Simulation summary

monoclinic SrZrSi (space group P2/m, monoclinic) / DFT (r2SCAN) / atomic volume: 28.8 Å³/atom
tetragonal SrCr3Si (space group P4/nmm, tetragonal) / DFT (r2SCAN) / atomic volume: 19.3 Å³/atom
monoclinic Ag2NbO3 (space group P21/c, monoclinic) / r2SCAN+rVV10 / atomic volume: 13.9 Å³/atom
TiGeMoO6 (space group P42nm) / r2SCAN+U / atomic volume: 10.4 Å³/atom